Computed values

When HfGeSi4N8 [Pm] is calculated with SCAN (remark: doubtful: it includes the strain energy of another functional's geometry), the alloy formation enthalpy from the P21/m parent compounds GeSi2N4 and HfSi2N4 is 30.70 meV atom⁻¹.